[GGA-PBEsol] CdSnGe2O6 in C2/c: hole mass (harmonic mean over directions) = 1.698 m_e
[vdW-DF3-opt1] HfTiMoSi6 in P2, W substituting for Hf, 1 in 4: density of states within about 0.4 eV of the Fermi level = 0.300 states/eV per atom
[r2SCAN meta-GGA] copper zinc tin sulfide in I-42m, substitutional Bi on the S site, sublattice concentration 1/16: substitution energy = 2.4 eV
[SevenNet-l3i5 (machine-learned potential)] Nb2MoCo in P4/mmm: bulk modulus = 205 GPa
[r2SCAN meta-GGA] TiCu3(0001) surface in P6_3/mmc, d_slab = 8.3 Å: work function = 4.5 eV
[HISS] Pt4Pd3 in Immm, (010) surface, 9.8 Å film: density of states within about 0.2 eV of the Fermi level = 0.931 states/eV per atom
[r²SCAN+SOC] Sr2Au3Ga in Pmm2: density of states within about 0.4 eV of the Fermi level = 0.493 states/eV per atom
[HSE06 hybrid DFT] MgCd4Zn3O8 in P3m1, neutral Zn-on-Cd antisite defect (site 2 of 4), 48-atom simulation cell: calculated widest gap near the Fermi level = 1.267 eV, calculated gap between filled and empty levels = 1.267 eV
[HSE06 hybrid DFT] CaGa4O7 in C2/c, C substituting for O (site 2 of 4), 3.57% C: lattice constant a = 13.10 Å, lattice constant b = 9.244 Å, lattice constant c = 5.629 Å, mean distance from the doped site to its 2 nearest neighbours = 1.918 Å, change in volume per atom = 1.104 %
[SevenNet-0 (machine-learned potential)] MgY2GeO6(11-20) surface in R-3, d_slab = 8.1 Å: surface energy = 1.0 J/m²
[HSE06 hybrid DFT] La2YNi2B2N3 in I4/mmm, S substituting for N (next to 1 B), 1 in 15: substitution energy = 0.9 eV
[OFR2] La3AuAl3Si2 in P31m: density of states within about 0.4 eV of the Fermi level = 0.468 states/eV per atom
[N12] La3Pd2Si2N3 in I4/mmm, substitutional Al on the Si site, sublattice concentration 1/10 (remark: doubtful: it includes the strain energy of another functional's geometry): substitution energy = 0.6 eV
[HSE06 hybrid DFT] Mn3Al10 in P63/mmc, Si substituting for Al (13-fold site), 1 in 20 (remark: doubtful): substitution energy = 0.6 eV
[PET-OMAD-S (machine-learned potential)] TaMo3C2N2 in P-6m2: bulk modulus = 331 GPa
[r2SCAN meta-GGA] LaAu5 in P6/mmm, substitutional Sc on the La site, sublattice concentration 1/6: substitution energy = 1.3 eV
[GGA-PBEsol] Ag2ZnIn in I4/mmm, Cd substituting for Ag, 1 in 16: substitution energy = 0.3 eV
[PBE0] KAgCdSe2 in P-1, Cu substituting for Ag (site 2 of 2), 1 in 6 (remark: doubtful: the step to a band edge, which was taken from another method's bands, may not hold here): calculated widest gap near the Fermi level = 3.341 eV, calculated gap between filled and empty levels = 3.341 eV
[PET-MAD-S 1.6 (machine-learned potential)] Nb2W3Mo4 in P-3m1: formation energy = -0.1 eV per atom
[PET-OMat-S (machine-learned potential)] RuCo7Si8 in R3, neutral vacancy on the Si sublattice (site 4 of 4), supercell size: 32 atoms, reference: pure elements: formation energy = 2.4 eV
[r²SCAN+D3(BJ)-ATM] YbPtGe(010) surface in Pnma, d_slab = 8.7 Å (remark: doubtful): density of states within about 0.2 eV of the Fermi level = 2.651 states/eV per atom
[PET-OMat-S (machine-learned potential)] Ba2SrMg2As4 in C2/m: volume = 29 Å³ per atom
[r2SCAN meta-GGA] Fe5RhPt2 in I4/mmm: density of states within about 0.4 eV of the Fermi level = 0.806 states/eV per atom, spin polarisation near the Fermi level = -56.10 %, largest spin moment on one atom = 3.047 μB
[r²SCAN+SOC] AuIn2Sn2Sb(11-20) surface in R-3m, d_slab = 8.1 Å: work function = 4.4 eV